Simulation summary

* a-SiO2 terminated by OH at an areal density of 4.1 nm⁻², band of the Si-H stretch of SiH3 bonded to O (the lower in wavenumber of 2 such; one mode per cell) at the reacting site after the step O-H* + SiH3(NiPr2) → O-SiH3* + HNiPr2, cell area 1.5 nm²: PBEsol (remark: not checked against measurements; one small patch, and a learned potential made the glass; the product may have lower forms; rough, from few k-points) infrared band strength per cell, summed over the two in-plane axes 480 km/mol